Computed values

crystal, case, functional, remark, C_Q(¹¹⁵In) [MHz], EFG asymmetry parameter η
melt-quenched amorphous InGaZnO4 (quench rate 270 K/ps), "In atom (bonded to 5 O; 3.93 Å from the defect) at an O vacancy (charge +2; the missing O was bonded to 1 In, 1 Ga and 1 Zn; nearest metals Ga at 1.7 Å, Zn at 2.4 Å, In at 2.9 Å, Zn at 3.1 Å and In at 3.6 Å)", r2SCAN, "such values missed their lab check, which had only other elements; a learned potential made the glass; the structure isn't a minimum in HSE06", -207, 0.57